With Eliashberg theory (on r2SCAN's linear response, with PBEsol's spin-orbit correction), we obtain for Ta5C4 (#87) (spin-orbit: if heavy) a coherence length without defects in r2SCAN, with any correction for spin-orbit coupling of 167 nm, a spread of the superconducting gap over the Fermi surface in r2SCAN, with any correction for spin-orbit coupling of 51 % and a product of λ and the phonons' mean square energy in r2SCAN, with any correction for spin-orbit coupling of 1039 meV².
Calculations on LuHf7Os8 (#221) with r²SCAN yield a density of 17.77 g/cm³, an energy above competing phases of -1 meV/atom, a cohesive energy of 7.84 eV/atom and a states at Fermi level of 0.15 per eV per atom.
With r2SCANh, we obtain for PtSiS (P213) a net magnetic moment of 0.00 μB per atom.
With r²SCAN, we obtain for SrBr3 (R-3c) a net magnetic moment of 0.25 μB per atom.
Calculations on MnZn3 (#194) with r²SCAN yield a shear modulus of 46 GPa and a Young's modulus of 119 GPa.
Calculations on the (110) Sr2AgHg2(AsO4)3 surface (#142) with r²SCAN (remark: perhaps lowered by a distortion) yield a surface energy of 1.12 J/m².
Calculations on the (42-1) surface of Lu2UO6 (C2/c) with r²SCAN yield a surface energy of 0.85 J/m².
With r2SCAN+rVV10, we obtain for InGa (P4/mmm) a formation energy of 0.10 eV per atom.
With isotropic Eliashberg theory in r2SCAN, we obtain for ScTi3N3 (#8) (spin-orbit: if heavy) a superconducting temperature by isotropic Eliashberg theory in r2SCAN, with any correction for spin-orbit coupling of 0.2 K.
Calculations on rutile-type ZnF2 (temperature: 900, bands: hse06, carriers: holes, doping: 19) with strained cells' levels (r2SCAN, without spin-orbit coupling) yield a holes' deformation potential of 4.4 eV.
Calculations on InI (#225) with r2SCAN+rVV10 yield a formation energy of -0.46 eV per atom. When InI (Cmcm) is measured, the formation enthalpy is -116.3 kJ/mol (298 K).
With Boltzmann equation in PET-OMat, on a structure that the potential relaxed and DFT didn't, we obtain for EuTa2WS6 (#174) (temperature: 300) a share of the lattice thermal conductivity that is tunnelling between modes at 300 K by the Boltzmann equation in a learned potential of 0.52 %, a share of the heat-carrying phonons' scattering that is by four-phonon collisions at 300 K by the Boltzmann equation in a learned potential of 6.1 %, a free path beyond which half of the heat is carried at 300 K by the Boltzmann equation in a learned potential of 80.0 nm, a lattice thermal conductivity along a at 300 K by the Boltzmann equation in a learned potential of 15.47 W/(m K), a lattice thermal conductivity along b at 300 K by the Boltzmann equation in a learned potential of 15.47 W/(m K) and a lattice thermal conductivity along c at 300 K by the Boltzmann equation in a learned potential of 4.41 W/(m K).
Calculations on MgGe4S2 (P-3m1) with AMSET (on HSE06's bands) yield a mobility of electrons in the photodiode of 1224.5 cm²/(V s) and a mobility of holes in the photodiode of 678.9 cm²/(V s).
With PBE0, we obtain for Cs3TaO4 (#215) a calculated least direct gap of 4.36 eV and a density of 4.82 g/cm³.
With HSE06, we obtain for NaSi2P3 (#36) a calculated band gap of 2.11 eV.
Calculations on the (11-20) surface of GaSeCl (P3m1) with r2SCAN+rVV10 yield a surface energy of 0.46 J/m².